First-principles data

At the r2SCAN molecular dynamics level, the recoil ejection of Al from the surface of clean Al(111) (E_recoil = 4.55 eV, directed along the outward normal, on the topmost Al (9 Al–Al bonds to the slab), A_cell = 0.83 nm², T = 0 K, single run) shows a peak restoring force on Al of 1.21 eV/Å, a height of the Al atom above its initial position when the force peaks of 2.58 Å, an exit angle relative to the surface normal as the aluminum breaks free of 1 degrees, a lateral kinetic energy of the Al atom as it clears the surface of 0.00 eV, a slab KE as Al clears the surface of 0.10 eV and a maximum atomic displacement in the slab as the Al atom clears the surface of 0.19 Å.